## RuPdGe2 in P21
DFT (r2SCAN) results
remark: doubtful: it includes the strain energy of another functional's geometry
formation energy: -0.28 eV atom⁻¹

## ZrGeO4 in P4/mmm
DFT (r2SCAN) results
formation energy: -2.25 eV atom⁻¹